DFT results

Within optPBE-vdW, VPt7 in Fm-3m (at 2 GPa) (remark: doubtful) is found to have a net magnetization of 0.18 μ_B/atom.
monoclinic Hg2Be3Se3Te2 in #8 (uniaxially strained by -1% along [010]) was studied in GW (G0W0@r2SCAN), where its computed minimum direct band gap equals 1.462 eV.